| Formula | Space group | observed | Theory | Result |
|---|---|---|---|---|
| monoclinic K$_{2}$ZnGeTe$_{4}$ | C2 | - | r²SCAN | density 4.16 g cm⁻³; energy relative to competing phases 23 meV per atom; cohesive energy (E$_{coh}$) 2.72 eV atom⁻¹ |
| monoclinic Sc$_{3}$Ir$_{10}$Zn$_{7}$ | C2/m | - | r²SCAN | average volume per atom 14 Å³/atom |
| tetragonal Nb$_{2}$Tc | I4/mmm | - | r²SCAN | density 9.41 g cm⁻³; energy relative to competing phases -11 meV per atom; cohesive energy (E$_{coh}$) 6.69 eV atom⁻¹; density of states at the Fermi energy 0.41 per eV per atom |
| tetragonal NaFeCuAs$_{2}$ | I$\bar{4}$m2 | - | r²SCAN | average volume per atom 18 Å³/atom |
| trigonal AgAuI$_{2}$ | P3$_{2}$21 | - | r²SCAN+rVV10 | average volume per atom 31 Å³/atom |
| tetragonal Li$_{2}$TlS$_{2}$ | I4/mmm | - | GGA-PBE | total magnetic moment per atom 0.0 μB/atom |
| MnFe | P4/mmm | - | GGA-PBE | largest atom-resolved magnetic moment 2.34 μ_B; magnetization 0.42 T; absolute spin polarisation at the Fermi level 41 % |
| hexagonal TlI (thallium iodide) | P6$_{3}$/mmc | TlI (Cmcm): band gap 2.8 eV | HSE | calculated lowest direct bandgap 3.43 eV |
| tetragonal MgNiSb | P4/nmm | - | GGA-PBEsol | total magnetic moment per atom 0.0 μB/atom |
| trigonal RbHg$_{2}$TiF$_{6}$ | P312 | - | r²SCAN+U | density 5.56 g cm⁻³; density of states at the Fermi energy 0.05 per eV per atom |
| cubic MgBe$_{13}$ | Fm$\bar{3}$c | - | r²SCAN+rVV10 | total magnetic moment per atom 0.0 μB/atom |
| LiMnO | I4/mmm | - | GGA-PBE | formation enthalpy -1.3 eV atom⁻¹ |